DFT results

Calculations on Ti at the Σ9 (221)[1-10] symmetric tilt grain boundary in fcc Cu (substituting for Cu 2.2 Å from the boundary plane, one solute atom per 0.77 nm²) with r2SCAN meta-GGA (remark: this method missed its lab check) yield a segregation energy from substitutional solution in bulk copper (negative when the solute is bound) of -0.03 eV.